DFT results

- a-InGaZnO4 at a low density of 5.53 g/cm³, O atom (bonded to 1 Ga and 2 Zn; 3.25 Å from the defect) at an O vacancy holding one H (charge -1; as H on metal; the missing O was bonded to 1 In and 2 Ga; nearest metals Ga at 1.6 Å, In at 2.1 Å, Ga at 2.5 Å, Zn at 3.4 Å and In at 3.5 Å): r2SCAN (remark: not checked against measurements; a learned potential made the glass; metals trap two of the electrons, and in HSE06 such forms are almost never as stable as charge +1; includes a lasting rearrangement of the glass; without the cell's charged background, about 0.2 eV higher per unit of positive charge; with the core hole its sign may differ) O 1s binding energy shift in the initial-state approximation, relative to the O mean in the pristine film -0.34 eV, initial-state ΔBE(O 1s) vs. the same atom without the defect -0.16 eV